Q: What does DFT (PBEsol) give for ordered BaS$_{0.2}$Se$_{0.8}$ (Immm) (uniaxial [010] strain of +1.6%)?
A: The energy difference ΔE with respect to the unstrained lattice is 2.329 meV per atom and the uniaxial stress (tension positive) is 1.312 GPa.

Task: estimate the r2SCAN meta-GGA result for ordered BaSe$_{0.25}$S$_{0.5}$Te$_{0.25}$ (Pmmm) (uniaxial [001] strain of +1.5%).
Answer: energy difference ΔE with respect to the unstrained lattice 1.266 meV per atom and uniaxial stress (tension positive) 0.735 GPa